Computed values

When HfSH2 [R-3m] is calculated with SCAN+rVV10, the cell volume per atom is 11.7 Å³ per atom.